IrSr/ZrO2 interface by r2SCAN meta-GGA (remark: a learned potential made the glass; this method failed a lab check: effective work function on HfO₂) => effective workfunction Φ_eff 3.60 eV